Calculated properties

When Ga3GeTi4Y4 [I4mm, tetragonal] is calculated with HSE03, the computed electronic band gap is 0.00 eV.

When AgAlMg2Se4 [I-42m, tetragonal] (+0.8% (001) biaxial strain) is calculated with HISS, the computed minimum direct energy gap is 3.389 eV, the energy relative to the unstrained structure is 0.510 meV atom⁻¹ and the average of the two in-plane principal stresses (tension taken as positive) is 0.401 GPa.

We ran DFT-PBEsol on Sn3HgSeTe3 [Amm2] and found that its GH is 16.91 GPa, its VRH Young's modulus is 43.16 GPa, its polycrystalline Poisson's ratio ν (Hill average) is 0.276, its longitudinal sound speed in the polycrystalline material is 2.763 km/s, its isotropic aggregate VS is 1.536 km/s and its Debye temperature (elastic) is 164.8 K.

We ran PET-MAD-S 1.6 (machine-learned potential) on Cu5Si [P-62m, hexagonal] (uniaxially strained by -2% along [11-20]) (remark: without LO-TO splitting) and found that its highest optical phonon frequency at Γ is 292 1/cm.

When Hg2Li2PSb [R3m, rhombohedral] (uniaxially strained by -0.5% along [1-100]) is calculated with DFT-PBEsol, the computed electronic band gap is 0.00 eV.

We ran DFT-r2SCAN on Ti6GaSn2 [P-62m] and found that its lattice constant a is 7.264 angstrom, its c-axis lattice parameter is 3.575 angstrom, its D_calc is 6.042 g/cm³ and its mean distance to the closest neighbouring atom is 2.688 angstrom.

When CuPt5 [P4/mmm, tetragonal] (same cell size and shape as Au5Cu) is calculated with DFT-r2SCAN, the DOS within ~0.2 eV of EF is 1.578 states/eV per atom, the Drude plasma energy ħω_p averaged over directions is 5.477 eV, the ħω_p,ab is 5.813 eV, the bare c-axis plasma frequency ωp,c is 4.732 eV, the ρ × λ (directional average) is 7.398 10⁻¹⁶ Ω m² and the ab-plane ρ × λ is 6.122 10⁻¹⁶ Ω m².

When Ca2Pb3Bi2O2 [P-4m2] is calculated with WC, the DOS within ~0.2 eV of EF is 0.080 states/eV per atom.

When La3LuS4SeTe [P1, triclinic] is calculated with DFT-PBEsol, the ΔEf is -1.96 eV/atom.

When CN2Ta2W [Amm2, orthorhombic] is calculated with RPA@r²SCAN, the ΔEf is -0.89 eV/atom.

When CaMgRa2Se4 [P2/m, monoclinic] is calculated with DFT-r2SCAN (remark: without LO-TO splitting), the highest optical phonon frequency at Γ is 213 1/cm.

We ran DFT (LDA) on CaLaSbTe [R3m] (remark: doubtful: the gap is so narrow that the bands may be inverted) and found that its hole conductivity effective mass (directional harmonic mean) is 0.472 m0.

We ran DFT-r2SCAN on CaOsO4 [I41/a] (remark: without LO-TO splitting) and found that its highest optical phonon frequency at Γ is 866 1/cm.

When CaMg2Se3 [Immm, orthorhombic] is calculated with PET-OMAD-S (machine-learned potential), the ΔEf is -1.50 eV/atom.

We ran DFT-r2SCAN on YLaAl2Si2 [P-3m1] (on the lattice of CaLaAl2Si2) and found that its mean distance to the closest neighbouring atom is 2.697 angstrom and its average distance from the Y site to its 12 nearest neighbors is 3.216 angstrom.

When Al3Ga4P3Sb4 [R3m, rhombohedral] is calculated with r²SCAN+D4, the ΔEf is -0.30 eV/atom.